- transition state in the aqueous cleavage of the Ge-Ge bond of GeH2(GeH3)-GeH3 (a cluster model of germanium) by water (helped by HF), 3 further explicit waters, etchant at 1 mol/L, direct path with no adduct; at this point: Ge-O forms, Ge-Ge breaks and H transfer: B3LYP-D4/C-PCM r(Ge–Ge_leaving) 3.524 Å, imaginary frequency magnitude 44 cm⁻¹, incipient Ge–O bond length 1.951 Å, attack angle relative to the bond to the leaving group 177 deg
- wurtzite ZnO, substitutional erbium impurity at the zinc site, charge state +1, free-carrier scattering neglected, defect concentration 1 × 10²⁰ cm⁻³, directionally averaged: PBEsol (partly with r2SCAN force constants) + T-matrix and Boltzmann transport (remark: the same calculation in r2SCAN missed its lab check on dopants that give free carriers; the defect's scattering is probably a little low) lattice thermal conductivity κ_L at 200 K 36.4 W/(m K), lattice thermal conductivity κ_L at 400 K 20.2 W/(m K), lattice thermal conductivity κ_L at 600 K 13.6 W/(m K)
- POF3* → PF3* + O* on Mo(110): r2SCAN+rVV10//rev-vdW-DF2 (remark: not checked against measurements) reaction energy with each species adsorbed separately -1.25 eV
- atomic N adsorbed on chlorinated monoclinic HfO2(-111), with 2.3 terminal Cl and 6.9 bridging Cl per nm², 0.76/nm² coverage: HSE06-D3//r2SCAN+rVV10 (remark: not checked against measurements; at best metastable, as a reacted form is lower in r2SCAN+rVV10) E_ad (negative values indicate attraction to the surface) -0.83 eV, adsorption energy relative to ½ N2 4.07 eV
- amorphous SiO2 with 4.1 OH per nm², (benzene)(1,3-cyclohexadiene)ruthenium adsorbed on a full inhibitor layer of (dimethylamino)trimethylsilane (bound by SiMe3(NMe2) + H* → SiC3H9* + C2H7N; 2.8 per nm²), 1.45 nm² cell: transition-state theory on rev-vdW-DF2//r2SCAN+rVV10 (remark: not checked against measurements; one patch of a glass that a learned potential made; the slab has a lower form; with estimated vibrations) decadic logarithm of the molecular desorption rate constant in s⁻¹ at 150 °C 12.7
- amorphous InGaZnO4 with a low mass density of 4.75 g cm⁻³, Zn atom (neighbours O at 1.86, 1.88 and 2.02 Å; H at 1.65 Å; nearest metal Ga at 3.06 Å; 1.65 Å from the defect) at interstitial H (charge 0; as H on metal; nearest metals Zn at 1.6 Å, In at 2.1 Å, Zn at 3.2 Å, In at 3.5 Å and Ga at 3.6 Å): HSE06 on r2SCAN geometries (remark: a learned potential made the glass; the structure isn't a minimum in HSE06; the isotropic part lacks core polarization; this form is never the stable one in HSE06) A_iso(⁶⁷Zn) -92.0 MHz, smallest-magnitude principal value of the ⁶⁷Zn hyperfine tensor -75.0 MHz, intermediate-magnitude ⁶⁷Zn A-tensor principal component -86.0 MHz, principal ⁶⁷Zn HFCC (largest in magnitude) -115 MHz
- single Cu adatom on one layer of pseudomorphic Pd on Ru(0001): transition-state theory on r2SCAN+rVV10 (remark: not checked against measurements; the added element's arrangement is assumed) hopping rate per path in the easiest direction at 25 °C 4.3e+10 s⁻¹, hopping rate per path in the easiest direction at 100 °C 9.2e+10 s⁻¹
- the aqueous cleavage of the Si-O bond of SiH2(OSiH3)-OSiH3 (a cluster model of hydrogen silsesquioxane) by OH⁻, 3 further explicit waters, etchant at 1 mol/L, associative path: ωB97M-V/SMD//B3LYP-D4 (remark: this method missed its lab check) activation free energy at 25 °C (largest rise from the reactants or any earlier minimum) 40.1 kJ mol⁻¹, log10 of the reaction rate per bond in 1/s from the Eyring equation at 25 °C with 1 M etchant 5.8, log k_2 (Eyring, per bond, k_2 in M⁻¹ s⁻¹, 25 °C, infinite dilution) 5.8